We ran DFT (r2SCAN) on orthorhombic Fe₃CdAlB₃ in Cmcm, No. 63 and found that its net magnetization is 0.53 μB/atom.
When orthorhombic Li₃NpO₅ in Cmcm, No. 63 is calculated with r2SCAN+rVV10, the net magnetization is 0.00 μB/atom.
When Gd3SnC in Pm-3m is calculated with DFT (r2SCAN), the net magnetization is 4.37 μB/atom.
We ran DFT (r2SCAN) on half-Heusler HoNiSb (remark: 4f moments left out) and found that its net magnetization is 0.00 μB/atom.
When Te2SeI2 in R-3m is calculated with optB86b-vdW, the net magnetization is 0.00 μB/atom.
We ran DFT (r2SCAN) on trigonal ordered Ge₀.₇₅Si₀.₂₅O₂ in P3₂21, No. 154 and found that its net magnetization is 0.00 μB/atom.
We ran DFT (r2SCAN) on half-Heusler yttrium palladium bismuthide and found that its net magnetization is 0.00 μB/atom.
We ran DFT (r2SCAN) on BeCo2O4 in Pnma and found that its net magnetization is 0.00 μB/atom.